Simulation summary

Formula	Space group	System	Functional	Near-Fermi-level density of states (DOS, window half-width ≈ 0.4 eV) [states/eV per atom]
Hf3Pt2NiAl3	P31m	neutral Pt-on-Hf antisite, 27-atom cell	HISS	0.327